Crystal & Case & Functional & Remark & Vertical level for charge 0 → -1 above the VBM of orthorhombic Hf$_{0.5}$Zr$_{0.5}$O$_2$ [eV] & E$_{relax}$ after vertical transition (0 → -1) [eV] & Vertical level for charge -1 → 0 above the VBM of orthorhombic Hf$_{0.5}$Zr$_{0.5}$O$_2$ [eV] & E$_{relax}$ after vertical transition (-1 → 0) [eV] & Mass-weighted displacement ΔQ between charge states 0 and -1 [amu^½ Å] \\
\hline
V_O near the orthorhombic Hf$_{0.5}$Zr$_{0.5}$O$_2$(100)/amorphous Al$_2$O$_3$ interface & depth 5.9 Å into o-Hf$_{0.5}$Zr$_{0.5}$O$_2$ measured from interface 1, 1 Hf + 2 Zr coordination & HSE06 & one site in one model; a metastable level; this method missed its lab check & 5.86 & 0.77 & 4.18 & 0.91 & 3.0 \\